compound  space group  system  method  remark  result
IrAl8  I4/mmm  at 20 GPa  r2SCAN  -  lattice constant a 8.005 Å; lattice constant c 3.762 Å; density 5.621 g/cm³; mean distance to the nearest neighbour 2.622 Å; shortest distance from Al to its first shell of neighbours 2.608 Å; longest distance from Al to its first shell of neighbours 2.739 Å
Na2SeS  P63mc  +0.8% biaxial strain in the (10-10) plane  HSE06  -  calculated band gap 1.84 eV
C6H8N2O2  P21/c  biaxial ε∥ = +2.4%, (001) plane  RS-DDH  -  calculated band gap 4.50 eV
WIr8  I4/mmm  -  PBEsol  -  volume 14.2 Å³ per atom
MoCoPt2  Pmm2  AFM ↑↓↑↓  PBEsol  -  density of states within about 0.4 eV of the Fermi level 1.072 states/eV per atom; largest spin moment on one atom 1.659 μB; energy relative to the parallel start 31.17 meV per Co atom
CdGaSbS  R3m  -  SevenNet-l3i5+D3(BJ) (machine-learned potential)  without LO-TO splitting  top optical phonon 274 cm⁻¹
ordered PtGe0.5Si0.5  Pmma  -  PBEsol  -  density of states within about 0.2 eV of the Fermi level 0.169 states/eV per atom
Zr5Zn  P4/mmm  -  PBEsol  -  volume 20.9 Å³ per atom